DFT results

DFT-r2SCAN gives SiV5 (space group #65) an imaginary part of the interband dielectric function at 3 eV of 26 and an imaginary part of the interband dielectric function at 5 eV of 8.9.
DFT-r2SCAN predicts that CuGa4Ir5 (space group #123) has an imaginary part of the interband dielectric function at 3 eV of 15 and an imaginary part of the interband dielectric function at 5 eV of 7.2.
DFT-r2SCAN predicts that L12 FePd3 (space group Pm-3m) has an imaginary part of the interband dielectric function at 3 eV of 14 and an imaginary part of the interband dielectric function at 5 eV of 5.1.
r2SCAN+rVV10 gives PtTe3Y4 (space group #65) an imaginary part of the interband dielectric function at 0.5 eV of 40, an imaginary part of the interband dielectric function at 0.75 eV of 22, an imaginary part of the interband dielectric function at 1 eV of 11, an imaginary part of the interband dielectric function at 1.25 eV of 6.2, an imaginary part of the interband dielectric function at 1.5 eV of 4.9 and an imaginary part of the interband dielectric function at 2 eV of 5.4.
DFT-r2SCAN predicts that Ga4NiRh3 (space group #69) has an imaginary part of the interband dielectric function at 3 eV of 12 and an imaginary part of the interband dielectric function at 5 eV of 6.0.
r2SCAN+rVV10 gives B4Br5La4 (space group #12) an imaginary part of the interband dielectric function at 3 eV of 3.2 and an imaginary part of the interband dielectric function at 5 eV of 3.2.
DFT-r2SCAN predicts that AgCu3 (space group #12) has an imaginary part of the interband dielectric function at 0.5 eV of 18, an imaginary part of the interband dielectric function at 0.75 eV of 4.6, an imaginary part of the interband dielectric function at 1 eV of 2.0, an imaginary part of the interband dielectric function at 1.25 eV of 1.1, an imaginary part of the interband dielectric function at 1.5 eV of 0.67 and an imaginary part of the interband dielectric function at 2 eV of 5.6.
DFT-r2SCAN gives Ir2La3Sn4 (space group #12) an imaginary part of the interband dielectric function at 3 eV of 13 and an imaginary part of the interband dielectric function at 5 eV of 9.3.
DFT-r2SCAN predicts that Hf2IrMn (space group #123) has an imaginary part of the interband dielectric function at 0.5 eV of 17, an imaginary part of the interband dielectric function at 0.75 eV of 14, an imaginary part of the interband dielectric function at 1 eV of 16, an imaginary part of the interband dielectric function at 1.25 eV of 17, an imaginary part of the interband dielectric function at 1.5 eV of 16 and an imaginary part of the interband dielectric function at 2 eV of 25.
DFT-r2SCAN predicts that Ca2ScZrAs4 (space group P2/m) has an imaginary part of the interband dielectric function at 0.5 eV of 15, an imaginary part of the interband dielectric function at 0.75 eV of 17, an imaginary part of the interband dielectric function at 1 eV of 10, an imaginary part of the interband dielectric function at 1.25 eV of 14, an imaginary part of the interband dielectric function at 1.5 eV of 12 and an imaginary part of the interband dielectric function at 2 eV of 11.
DFT-r2SCAN gives CoHfNiSn (space group #216) an imaginary part of the interband dielectric function at 0.5 eV of 42, an imaginary part of the interband dielectric function at 0.75 eV of 35, an imaginary part of the interband dielectric function at 1 eV of 62, an imaginary part of the interband dielectric function at 1.25 eV of 26, an imaginary part of the interband dielectric function at 1.5 eV of 18 and an imaginary part of the interband dielectric function at 2 eV of 12.
DFT-r2SCAN gives IrS4Y5 (space group #139) an imaginary part of the interband dielectric function at 3 eV of 6.3 and an imaginary part of the interband dielectric function at 5 eV of 5.9.
DFT-r2SCAN predicts that CaScSe2 (space group #129) has an imaginary part of the interband dielectric function at 0.5 eV of 3.2, an imaginary part of the interband dielectric function at 0.75 eV of 2.5, an imaginary part of the interband dielectric function at 1 eV of 20, an imaginary part of the interband dielectric function at 1.25 eV of 5.9, an imaginary part of the interband dielectric function at 1.5 eV of 2.8 and an imaginary part of the interband dielectric function at 2 eV of 1.0.
DFT-r2SCAN predicts that CNSc6Zn2 (space group #225) has an imaginary part of the interband dielectric function at 3 eV of 9.9 and an imaginary part of the interband dielectric function at 5 eV of 10.
DFT-r2SCAN gives As3S2Sc6Te (space group #12) an imaginary part of the interband dielectric function at 0.5 eV of 21, an imaginary part of the interband dielectric function at 0.75 eV of 5.2, an imaginary part of the interband dielectric function at 1 eV of 3.1, an imaginary part of the interband dielectric function at 1.25 eV of 2.5, an imaginary part of the interband dielectric function at 1.5 eV of 3.7 and an imaginary part of the interband dielectric function at 2 eV of 5.9.
DFT-r2SCAN gives CoMn2Si (space group #47) an imaginary part of the interband dielectric function at 0.5 eV of 29, an imaginary part of the interband dielectric function at 0.75 eV of 22, an imaginary part of the interband dielectric function at 1 eV of 20, an imaginary part of the interband dielectric function at 1.25 eV of 19, an imaginary part of the interband dielectric function at 1.5 eV of 20 and an imaginary part of the interband dielectric function at 2 eV of 18.
DFT-r2SCAN predicts that Ti4GaN2 (space group Cmcm) has an imaginary part of the interband dielectric function at 0.5 eV of 54, an imaginary part of the interband dielectric function at 0.75 eV of 42, an imaginary part of the interband dielectric function at 1 eV of 35, an imaginary part of the interband dielectric function at 1.25 eV of 30, an imaginary part of the interband dielectric function at 1.5 eV of 23 and an imaginary part of the interband dielectric function at 2 eV of 17.
DFT-r2SCAN gives Nb15Rh (space group #221) an imaginary part of the interband dielectric function at 0.5 eV of 73, an imaginary part of the interband dielectric function at 0.75 eV of 42, an imaginary part of the interband dielectric function at 1 eV of 27, an imaginary part of the interband dielectric function at 1.25 eV of 31, an imaginary part of the interband dielectric function at 1.5 eV of 31 and an imaginary part of the interband dielectric function at 2 eV of 26.
DFT-r2SCAN predicts that Ge3Ir2Mo (space group #26) has an imaginary part of the interband dielectric function at 0.5 eV of 55, an imaginary part of the interband dielectric function at 0.75 eV of 39, an imaginary part of the interband dielectric function at 1 eV of 30, an imaginary part of the interband dielectric function at 1.25 eV of 23, an imaginary part of the interband dielectric function at 1.5 eV of 19 and an imaginary part of the interband dielectric function at 2 eV of 15.
DFT-r2SCAN gives CrSiZr (space group #139) an imaginary part of the interband dielectric function at 3 eV of 13 and an imaginary part of the interband dielectric function at 5 eV of 9.4.
DFT-r2SCAN gives FeNb2Pd (space group #123) an imaginary part of the interband dielectric function at 0.5 eV of 74, an imaginary part of the interband dielectric function at 0.75 eV of 76, an imaginary part of the interband dielectric function at 1 eV of 62, an imaginary part of the interband dielectric function at 1.25 eV of 48, an imaginary part of the interband dielectric function at 1.5 eV of 34 and an imaginary part of the interband dielectric function at 2 eV of 21.
DFT-r2SCAN gives InPt5Sc6 (space group #65) an imaginary part of the interband dielectric function at 3 eV of 5.6 and an imaginary part of the interband dielectric function at 5 eV of 15.
DFT-r2SCAN gives AlFeIrTa (space group #216) an imaginary part of the interband dielectric function at 0.5 eV of 41, an imaginary part of the interband dielectric function at 0.75 eV of 30, an imaginary part of the interband dielectric function at 1 eV of 21, an imaginary part of the interband dielectric function at 1.25 eV of 19, an imaginary part of the interband dielectric function at 1.5 eV of 15 and an imaginary part of the interband dielectric function at 2 eV of 17.
r2SCAN+rVV10 predicts that HgSe4Y5 (space group #87) has an imaginary part of the interband dielectric function at 0.5 eV of 27, an imaginary part of the interband dielectric function at 0.75 eV of 29, an imaginary part of the interband dielectric function at 1 eV of 25, an imaginary part of the interband dielectric function at 1.25 eV of 22, an imaginary part of the interband dielectric function at 1.5 eV of 17 and an imaginary part of the interband dielectric function at 2 eV of 10.